compound; symmetry; system; method; VBM depth below vacuum [eV]
Br₂IK; R3̄m; (112̄0) surface plane, 7.9 Å film; SCAN; 5.94